DFT results

Within r²SCAN, monoclinic CuMo3 (P2/m, monoclinic) is found to have a mean distance d_avg of the 14 nearest atoms from the Cu site of 2.852 angstrom.